Computed values

Within B3PW91, ordered Cd0.25Zn0.75S0.75Se0.25 (R3m, rhombohedral) (+3% shear strain between [0001] and [11-20]) is found to have a computed lowest direct bandgap of 2.636 eV.